At the rev-vdW-DF2 level, TaBr3(ads) on nitrogen-terminated ε-TaN(10-11) (remark: this method missed its lab check) shows an adsorption energy ΔE_ads (exothermic negative) of -6.07 eV and a formation energy referenced to solid Ta and gas-phase HBr and H2 of -5.92 eV.
At the ωB97M-V/SMD//B3LYP-D4 level, the aqueous cleavage of the Ti-N bond of Ti(OH)3-NHTi(OH)3 (a cluster model of the oxidised surface of a nitride of Ti) by NH2OH (by its O) (3 further explicit waters, etchant at 1 mol/L, a path on which the metal first binds the new group) (remark: this method missed its lab check; includes the metal's uptake of water; the metal may hold too few waters; forms with a further bridge, which can be much lower, were left out) shows a free energy of the pre-reaction complex with respect to the isolated reactants at 25 °C of -11.6 kJ mol⁻¹, a G(first intermediate) − G(separated reactants) at 25 °C (intermediate with the bond intact and a new non-water group on the metal) of -0.6 kJ mol⁻¹, a G_rel of intermediate 2 after coordination of a new non-water ligand to the metal and before bond cleavage (25 °C, reference: separated reactants) of -36.2 kJ mol⁻¹ and a G(product complex) − G(separated reactants) at 25 °C of -99.8 kJ mol⁻¹.
According to TASK on r²SCAN geometries, GaN (space group P63mc) with 2.08% Cd occupancy of the Ga sites (9.2×10²⁰ Cd atoms per cm³) (periodic array of neutral dopants, at the undoped r2SCAN lattice, no spin-orbit coupling) (remark: the same calculation in HSE06 missed its lab check) has a Burstein–Moss shift of the undoped host at the same hole concentration in the rigid-band approximation of 0.235 eV, a rigid-band m*_opt of the dopant-free host at matched hole concentration of 1.41 m_e and a bare plasma energy for the same number of holes in the rigid bands of the undoped host of 0.946 eV.
At the HSE06 on r²SCAN geometries level, an O atom (bonded to 3 In; 3.31 Å from the defect) at an O vacancy (charge 0; the missing O was bonded to 3 In; nearest metals In at 1.5 Å, In at 2.1 Å, In at 2.5 Å, Zn at 2.8 Å and Zn at 3.3 Å) in a-InGaZnO (In:Ga:Zn = 4:2:3) (remark: such values missed their lab check; a learned potential made the glass) shows a ¹⁷O C_Q of 4.71 MHz.
According to ωB97X-D3(BJ), gaseous Ru(EtCp)Et⁺ (doublet, cation of: ethyl(ethylcyclopentadienyl)ruthenium) has a length of the shortest bond between central Ru and ligand C of 2.027 Å, a longest center-to-ligand Ru–C distance of 2.277 Å and a C-Ru-EtCp angle of 128 degrees.
According to rev-vdW-DF2 on r²SCAN+rVV10 geometries, Ru adatom on free-standing 1H-MoTe2 monolayer with a Mo monovacancy (remark: the same calculation in r2SCAN+rVV10 missed its lab check) has an E_ads at the most favorable site, referenced to the isolated atom, positive for binding of 9.76 eV and an energy of the most strongly bound site measured from the adatom state on the pristine sheet of -6.75 eV.
According to r²SCAN-D4//PBE0-D3(BJ), the gas-phase reaction MoCl4 + H2 → MoHCl3 + HCl (remark: not checked against measurements; oxidative addition wasn't searched) has a ΔH‡ (298 K), one step, relative to separated reactants of 120.3 kJ mol⁻¹.
At the r²SCAN+rVV10 level, the reaction RuCpEt(CO)2 → C9H9O2Ru* + H* (by C-H scission; RuCpEt(CO)2 = dicarbonyl(cyclopentadienyl)(ethyl)ruthenium) on clean (111) facet of Cu (0.88 nm² cell) (remark: this method missed its lab check on barriers; a lower path may exist) shows a surface reaction barrier starting from the adsorbed state of 1.19 eV and a transition-state level, with the zero of energy at the separated reactants of 0.34 eV.